Computed values

lanthanum diselenide (P4/nmm, #129) was studied in r²SCAN+rVV10, where its CIELAB lightness L* equals 53, its CIE a* equals 24, its CIELAB b* equals 0.00 and its C* (CIELAB color) equals 24.
NiCo4Ti5 (P4/mmm, #123) was studied in r2SCAN, where its bulk modulus K equals 162 GPa.